First-principles data

| Compound | Space group | Case | Theory | Result |
|---|---|---|---|---|
| HfZrRh6 intermetallic | P4/mmm | fixed HfNbRh6 cell | GGA-PBEsol | density of states within about 0.2 eV of the Fermi energy 0.827 states/eV per atom |
| lanthanum copper silicide LaCu3Si | P4mm | - | r²SCAN | cell volume per atom 17.2 A^3/atom |